DFT results

With r2SCAN+rVV10, we obtain for Fe2Pt3Ni3 in Pmm2, #25 a N(E) within ~0.4 eV of E_F of 0.582 states/eV per atom, a degree of spin polarisation around E_F of -50.91 % and a maximum site-projected spin moment of 3.366 μB. With PBEsol, we obtain for Pt2Si in I4/mmm, #139 a N(E) within ~0.4 eV of E_F of 0.268 states/eV per atom. Calculations on a neutral zinc antisite on the palladium site (Zn_Pd) in L10 PdZn (32-atom supercell) with SCAN yield a N(E) within ~0.4 eV of E_F of 0.274 states/eV per atom. With PBE, we obtain for Li2Fe2PAs in P4mm a N(E) within ~0.4 eV of E_F of 0.548 states/eV per atom. With rev-vdW-DF2, we obtain for WMoTe4 in Pmn2_1, #31 a N(E) within ~0.4 eV of E_F of 0.312 states/eV per atom. Calculations on a neutral hafnium antisite on the niobium site (Hf_Nb) in HfTaNbC3 in P3m1, #156 (24-atom supercell) with PBEsol yield a N(E) within ~0.4 eV of E_F of 0.279 states/eV per atom. Calculations on lead at the indium position (Pb_In) in AuAg9In2 in P4/mmm, #123 (on 1 of 4 sublattice sites) with AM05 (remark: doubtful) yield a N(E) within ~0.4 eV of E_F of 0.304 states/eV per atom. Calculations on a neutral oxygen interstitial (O_i) in Co2NiSi6 in C2/m, #12 (36-atom supercell) with r2SCAN yield a N(E) within ~0.4 eV of E_F of 0.193 states/eV per atom. Calculations on carbon at the nitrogen position (C_N) (site 2 of 4) in HfTi2N3 in P2/m, #10 (x_C = 16.7%) with WC yield a N(E) within ~0.4 eV of E_F of 0.393 states/eV per atom. With PBE, we obtain for a neutral oxygen interstitial (O_i) in Cu (27-atom supercell) a N(E) within ~0.4 eV of E_F of 0.260 states/eV per atom. Calculations on tin at the aluminum position (Sn_Al) (next to 1 Cu and 6 Pt) in Pt3CuAl4 in R3, #146 (x_Sn = 25%) with r2SCAN yield a N(E) within ~0.4 eV of E_F of 0.267 states/eV per atom. Calculations on a neutral manganese antisite on the antimony site (Mn_Sb) (site 1 of 2) in Ta3Mn3Sb2 in Pmm2, #25 (32-atom supercell) with PBE yield a N(E) within ~0.4 eV of E_F of 0.831 states/eV per atom, a degree of spin polarisation around E_F of 3.84 %, a net magnetic moment of the simulation cell (spin only) of 24.51 μB and a maximum site-projected spin moment of 2.579 μB. Calculations on zinc at the silicon position (Zn_Si) in Pt4GeSi in C2/m, #12 (on 1 of 4 sublattice sites) with PBE (remark: doubtful) yield a N(E) within ~0.4 eV of E_F of 0.322 states/eV per atom. Calculations on InVO3 in R32, #155 with PW91 yield a N(E) within ~0.4 eV of E_F of 0.450 states/eV per atom, a degree of spin polarisation around E_F of 98.23 % and a maximum site-projected spin moment of 1.864 μB. With PBEsol, we obtain for ZrTi3Si3Ge in Pm, #6 (biaxially strained by +2.4% in the ordered crystal's own (001) plane) a N(E) within ~0.4 eV of E_F of 0.449 states/eV per atom. With PBEsol, we obtain for niobium at the molybdenum position (Nb_Mo) in WMoN2 in Pmc2_1, #26 (on 1 of 8 sublattice sites) a N(E) within ~0.4 eV of E_F of 0.407 states/eV per atom. With PBE, we obtain for HfC in I4/mmm (under -0.8% of biaxial strain in the (001) plane) a N(E) within ~0.4 eV of E_F of 0.139 states/eV per atom. Calculations on bismuth at the tin position (Bi_Sn) in Si2GeSn in P-6m2, #187 (on 1 of 8 sublattice sites) with r2SCAN yield a N(E) within ~0.4 eV of E_F of 0.147 states/eV per atom. With PBEsol, we obtain for Ni substituting for Rh in RhCuAl4 in I422 (1 in 4) a N(E) within ~0.4 eV of E_F of 0.394 states/eV per atom. With optB88-vdW, we obtain for W2NbMoGe2Si6 in Pm a N(E) within ~0.4 eV of E_F of 0.251 states/eV per atom and a mixing enthalpy with respect to Pm WMoGeSi3 and Pm WNbGeSi3 of 2.788 meV per atom. Calculations on AgCuAu2Sn2 in Cmcm, #63 with WC yield a N(E) within ~0.4 eV of E_F of 0.340 states/eV per atom. With PBE, we obtain for a neutral tungsten antisite on the aluminum site (W_Al) (site 4 of 5) in WMoAl10 in P312, #149 (36-atom supercell) a N(E) within ~0.4 eV of E_F of 0.288 states/eV per atom. Calculations on Li4Pt4ZnGa7 in Immm, #71 (close dopant pair) with PBEsol (remark: doubtful) yield a N(E) within ~0.4 eV of E_F of 0.247 states/eV per atom and a defect pairing energy (negative when pairing is favourable) of 0.023 eV. With PBEsol, we obtain for cadmium at the gallium position (Cd_Ga) in YGa2 in P6/mmm, #191 (on 1 of 16 sublattice sites) a N(E) within ~0.4 eV of E_F of 0.436 states/eV per atom. Calculations on oxygen at the nitrogen position (O_N) (site 1 of 3) in Ti6CN5 in P-1, #2 (on 1 of 10 sublattice sites) with LDA yield a N(E) within ~0.4 eV of E_F of 0.404 states/eV per atom. Calculations on CrNb3S6 in P6_322, #182 with PBE yield a N(E) within ~0.4 eV of E_F of 0.218 states/eV per atom, a degree of spin polarisation around E_F of 71.66 % and a maximum site-projected spin moment of 3.102 μB. With r2SCAN, we obtain for Ca2Ir2SO5 in Cm, #8 a N(E) within ~0.4 eV of E_F of 0.575 states/eV per atom and a maximum site-projected spin moment of 0.000 μB. Calculations on the neutral boron vacancy (V_B) in GaBBi2 in P3m1, #156 (36-atom supercell) with PBE+D3(BJ) yield a N(E) within ~0.4 eV of E_F of 0.227 states/eV per atom. Calculations on palladium at the copper position (Pd_Cu) (12-fold site) in cuprostibite (Cu2Sb) (on 1 of 16 sublattice sites) with PBEsol yield a N(E) within ~0.4 eV of E_F of 0.313 states/eV per atom. Calculations on the neutral silicon vacancy (V_Si) (4-fold site) in ZrCuSi2 in P4/nmm, #129 (32-atom supercell) with PBEsol (remark: doubtful) yield a N(E) within ~0.4 eV of E_F of 0.415 states/eV per atom. With optB88-vdW, we obtain for the neutral molybdenum vacancy (V_Mo) in Nb2MoSi6 in C222, #21 (36-atom supercell) a N(E) within ~0.4 eV of E_F of 0.332 states/eV per atom. With r2SCAN, we obtain for substitutional cobalt (Co_Fe) in Fe in R-3m, #166 (11.1% Co doping, +4.5% biaxial strain in the (111) plane) a N(E) within ~0.4 eV of E_F of 0.579 states/eV per atom, a degree of spin polarisation around E_F of -59.68 %, a net magnetic moment of the simulation cell (spin only) of 23.85 μB and a maximum site-projected spin moment of 2.943 μB.